Computed values

formula & symmetry & system & functional & remark & result \\
\hline
BaCa2MgSi2O8 & P-3 & Fe substituting for Si, 1 in 6 & r2SCAN+rVV10 & - & cell spin magnetic moment 4 μB; largest on-site spin moment 3.013 μB \\
In4Ga3PAs6 & P1, no. 1 & neutral In vacancy defect (Vac(In)) (site 1 of 4), 28-atom cell & r2SCAN+rVV10 & doubtful: the moment doesn't fit the electron count, so bands are partly filled on this k-mesh & cell spin magnetic moment 1.206 μB; largest on-site spin moment 0.249 μB \\
Ti4AlN3 & P6_3/mmc, no. 194 & Cr-for-Al substitution (Cr(Al)), 12.5% Cr & GGA-PBEsol & doubtful & cell spin magnetic moment 3.083 μB \\
ZrI4 & C2/c & neutral I vacancy (site 3 of 4), 40-atom cell & r2SCAN+rVV10 & - & cell spin magnetic moment 1 μB; largest on-site spin moment 0.338 μB \\
gallium selenide & P-6m2, no. 187 & B-for-Se substitution (B(Se)) (site 1 of 2), 1 in 16 & optB86b-vdW & doubtful & cell spin magnetic moment 0.996 μB \\
indium phosphate & I4_1/amd, no. 141 & neutral In vacancy defect (Vac(In)), 36-atom cell & r²SCAN & - & cell spin magnetic moment 3 μB; largest on-site spin moment 0.396 μB \\
CaPbHf2O6 & Imm2, no. 44 & Ag-for-Ca substitution (Ag(Ca)), 1 in 4 & r2SCAN+rVV10 & doubtful & cell spin magnetic moment 0.186 μB; largest on-site spin moment 0.019 μB \\
BaMnZnSe3 & Cmcm & Sb substituting for Se (6-fold site), 1 in 18 & EV93 & not the ground state & cell spin magnetic moment 29 μB; largest on-site spin moment 4.395 μB \\